{"compound": "LiSc₂Pt₂", "space_group": "Immm, #71", "method": "r2SCAN", "density [g/cm³]": 9.15, "energy above competing phases [meV/atom]": 29, "cohesive energy [eV/atom]": 5.24, "states at Fermi level [per eV per atom]": 0.56}